Calculated properties

CrHO3Sr2 (Immm); PBEsol+DMFT (remark: not the ground state); theoretical electronic band gap: 1.07 eV
4H-metallic silver, -1% uniaxial strain along [0001]; EAM (force field); strain energy: 0.782 meV per atom; applied uniaxial stress (σ > 0 for tension): -1.465 GPa
CsHgLiTe2 (I-4m2); AM05; elastic stiffness constant C13: 13.31 GPa; elastic stiffness constant C33: 30.93 GPa; elastic stiffness constant C44: 11.39 GPa; Voigt-Reuss-Hill Poisson ratio ν_VRH: 0.261; polycrystalline P-wave velocity: 2.483 km s⁻¹; v_t (polycrystal): 1.413 km s⁻¹
Au2CoIn (Pmmm); r2SCAN (remark: doubtful: it relaxed to a cell whose proportions differ from the given one's by over 8%); atomic volume: 17.0 Å³ per atom
AuCa6Pt2 (P-31m); PBEsol; atomic volume: 31.4 Å³ per atom
BeCd5Te6 (P3m1); LDA; theoretical electronic band gap: 0.64 eV
C5H8Cl8Nb2O5 (P21/c); r2SCAN+D3(BJ); formation energy from the elements: -1.06 eV atom⁻¹
HfMn2AsP (P4/mmm); r2SCAN; electronic density of states near the Fermi level (within about 0.4 eV): 0.751 states/eV per atom
HgPb3S6Sn2 (C2/m); vdW-DF2; formation energy from the elements: -0.56 eV atom⁻¹
PtS4Sn (P3m1), -2% biaxial strain in the (0001) plane; rev-vdW-DF2; harmonic mean of the directional hole effective masses: 1.310 m0; strain energy: 9.734 meV per atom; ⟨σ_∥⟩ (tension positive): -3.687 GPa
MoTe8TiW2 (Pmm2); r2SCAN+rVV10; electronic density of states near the Fermi level (within about 0.4 eV): 0.406 states/eV per atom
Mg4La2PtAg (Amm2); r2SCAN; atomic volume: 24.4 Å³ per atom